First-principles data

HSE06+D3(BJ) run on MoRe2S5Te (Cm, no. 8) finished: formation energy = -0.6 eV/atom
PET-OMAD-S (machine-learned potential) run on Ga2InNAs2 (Imm2, no. 44) finished: formation energy = -0.1 eV/atom
vdW-DF-C09 run on PtBa4 (Pm-3m, no. 221) finished: formation energy = -0.2 eV/atom
DFT-LDA run on CuSrGe (P6_3/mmc, no. 194) finished: formation energy = -0.4 eV/atom
PET-MAD-S 1.6 (machine-learned potential) run on HfTlCsF6 (P312, no. 149) finished: formation energy = -3.4 eV/atom
optB86b-vdW run on Zn6NbZrY4 (C2/m, no. 12) (remark: doubtful: it includes the strain energy of another functional's geometry) finished: formation energy = -0.2 eV/atom
r2SCAN meta-GGA run on BaSrAu4O4 (I-4m2) finished: formation energy = -1.2 eV/atom
rVV10 run on LaHCl2 (P63/mmc) finished: formation energy = -2.0 eV/atom